1. ordered Ga₀.₈₇₅Al₀.₁₂₅As (F-43m), Rh substitutional on Al, an ordered alloy: HSE06 r_min(Rh–As), charge state q = +1 2.38 Å, off-centre displacement of the Rh atom at charge +1 0.01 Å, r_min(Rh–As), charge state q = 0 2.36 Å, off-centre displacement of the Rh atom at charge 0 0.12 Å, r_min(Rh–As), charge state q = -1 2.42 Å, off-centre displacement of the Rh atom at charge -1 0.02 Å
2. γ-InSe (R3m) with As on 6.25% of the Se sites (1.1×10²¹ cm⁻³), bulk layered crystal, periodic array of neutral dopants, site beside 3 In (in its layer's lower half, along z), at the undoped r2SCAN+rVV10 lattice, site symmetry 3m, no spin-orbit coupling: LAK on r2SCAN+rVV10 geometries (remark: the same calculation in HSE06 missed its lab check; another form is close in energy, and other methods may prefer it) absorption-edge blueshift 0.581 eV
3. ruthenium on the aluminum sublattice at the (113)[1-10] symmetric tilt CSL boundary (Σ = 11) in the L1_2 phase of Al₃Sc, one solute atom per 1.11 nm²: RPBE (remark: not checked against measurements) Rice-Wang change in work of separation per solute atom, solute at its most stable site on either fracture surface (negative if embrittling) 0.06 eV
4. adsorbate-free W(110), band of the rock of CH3 bonded to Si and W (mixed with the rock of CH3 bonded to Si; the higher in wavenumber of 2 such; one mode per cell) at the reacting site after the step SiMe3(NMe2) → SiMe3* + NMe2*, 1.1 nm² cell: rev-vdW-DF2 (remark: such values missed their lab check in r2SCAN+rVV10; the product may have lower forms) harmonic vibrational frequency 822 cm⁻¹
5. C (Fd-3m), substitutional O impurity next to a substitutional O impurity, charge -2, C2h symmetry: r2SCAN average distance between the other oxygen atom of the defect pair and 2 neighboring carbon atoms 1.363 Å, ⟨d(O–C)⟩ over 2 C neighbors of one of the defect's two O atoms 1.363 Å, net integrated spin magnetization 0 μ_B
6. short-circuited Fe/PbTiO₃/Fe heterostructure (tetragonal P4mm film, all layers (001)-oriented), 17 cation planes thick, ending in PbO, bcc Fe strained to fit the film, abrupt single-domain model: PBEsol on r2SCAN+rVV10 geometries (remark: the same calculation in r2SCAN+rVV10 missed its lab check; carriers spilled into the film in r2SCAN+rVV10, so barriers and fields reflect a pinned band edge, not the interface; electrons in the film probably pin an interface's barrier; includes any change in the interface's bonding) change in electron Schottky barrier height on polarization reversal (P away from minus toward the electrode) 0.61 eV
7. α-quartz SiO₂ (P3₂21), Hg substitutional on Si, charge -1, spin 1/2, about C2 symmetry: DD-PBE0 on HSE06 geometries net spin magnetization summed over all Hg sites 0.24 electrons, net spin magnetization summed over all O sites 0.76 electrons, net spin magnetization summed over all Si sites 0.00 electrons
8. zincblende CdTe (F-43m), Sn substitutional on Cd, in its lowest form at each charge: DD-r2SCAN (remark: not checked against measurements) relaxation volume of the defect with charge 0 20.4 Å3, slope of the defect formation energy versus biaxial strain in the (001) plane (tensile positive) for charge state 0 -35 meV/%, strain coefficient of the formation energy for uniaxial stress along [110], tension positive, charge state q = 0 -18 meV/%
9. amorphous In-Ga-Zn oxide (In:Ga:Zn = 3:1:1), O atom (bonded to 3 In and 1 Zn; 3.02 Å from the defect) at an O vacancy (charge 0; the missing O was bonded to 3 In and 1 Zn; nearest metals In at 1.8 Å, In at 2.1 Å, Zn at 2.4 Å, In at 2.4 Å and Ga at 2.9 Å): HSE06 on r2SCAN geometries (remark: such values missed their lab check; a learned potential made the glass) C_Q(¹⁷O) 3.23 MHz
10. RuCp2 adsorbed on AlN(0001), with three F for every four top Al atoms, coverage 1.00 per nm², intact: rev-vdW-DF2//r2SCAN+rVV10 (remark: not checked against measurements; the slab has an unscreened polarization field; a bond of the surface opens) adsorption energy E_ads (negative = exothermic) -1.51 eV
11. reaction Ir(MeCp)(cod)* → Ir(cyclo[CCH2CH2CHCHCH2CH2CH])(MeCp)* + H* on Ir(111) precovered with 7.4 O per nm², 1.61 nm² cell, cod: 1,5-cyclooctadiene: harmonic transition-state theory on r2SCAN+rVV10//rev-vdW-DF2 (remark: the same calculation in rev-vdW-DF2 missed its lab check on clean surfaces' barriers; any barrier to entering the layer is left out; may be too fast, as any rise to the separated fragments isn't counted) base-10 logarithm of the reaction probability per incident gas molecule at 300 °C, if not blocked by the layer -0.6
12. C-type Y₂O₃, Al substitutional on Y next to a Si substitutional on Y, charge -1, on the Y site with 6 O at 2.28 Å and the Y site with 6 O at 2.25 to 2.33 Å: r2SCAN (remark: such values missed their lab check) O 1s XPS binding energy shift from the pristine host (initial-state approximation, one atom 1.6 Å away from the defect center) -0.02 eV, O 1s XPS binding energy shift from the pristine host (initial-state approximation, one atom 1.8 Å away from the defect center) -0.95 eV, O 1s XPS binding energy shift from the pristine host (initial-state approximation, one atom 2.5 Å away from the defect center) 0.05 eV, O 1s XPS binding energy shift from the pristine host (initial-state approximation, one atom 2.8 Å away from the defect center) -0.02 eV, O 1s XPS binding energy shift from the pristine host (initial-state approximation, one atom 2.9 Å away from the defect center) 0.28 eV, O 1s XPS binding energy shift from the pristine host (initial-state approximation, one atom 3.4 Å away from the defect center) -1.05 eV
13. Ti₂N (P4₂/mnm), Cd diffusion by exchange with a vacancy, on Ti's site, paired with a vacancy of Ti: RPBE on r2SCAN geometries (remark: not checked against measurements; activation energies built on it missed their lab check) migration energy along [001] 2.32 eV, upper bound on the barrier to 3D long-range migration, Em 2.41 eV, maximum saddle-point energy of the dopant-moving jumps, with the lowest dopant–vacancy pair as zero 0.75 eV
14. monoclinic P21/c ZrO₂ co-doped with Ba (6.25%) and Nb (12.5%) on the cation sublattice, stress-free, one quasi-random Zr26Nb4Ba2O64 cell: HSE06 on r2SCAN+rVV10 geometries (remark: not checked against measurements) highest occupied electronic level measured from that of the polar Pca2_1 structure, with energies lined up at the anions -0.18 eV, conduction band minimum relative to that of the polar Pca21 phase (aligned at the anions) 0.04 eV
15. (11-20) facet of α-AlF₃, ligand transfer F* + TiCl4 → Cl* + TiFCl3, which hands Cl to a top Al atom (originally bonded to 5 F), 1.39 nm² cell: ωB97M-V//r2SCAN+rVV10 (remark: not checked against measurements) energy of the most strongly bound state found relative to the separated reactants -1.82 eV, E(separated products) − E(most strongly bound state found) 1.82 eV
16. N at the coincidence interface of Ir(111) with N-terminated WC-type TaN(0001), one solute atom per 1.02 nm², matched at 16:13 surface cells, rotated by 13.9°, TaN strained by 2.7% and 2.7%: PBEsol (remark: the same calculation in r2SCAN missed its lab check; an idealized interface, with no sites tried inside the TaN; the fracture surfaces are metastable) Δ(2γ_int) per solute atom in the Rice-Wang model, solute on the TaN fracture surface (negative = embrittling) 0.02 eV